{"compound": "alpha-quartz silica", "system": "+2.25% shear strain between [1-100] and [0001]", "method": "HSE06", "mean NN distance [Å]": 1.610, "minimum first-shell coordination distance d_min of O [Å]": 1.607, "longest O–X distance (X = first-shell neighbor) [Å]": 1.615}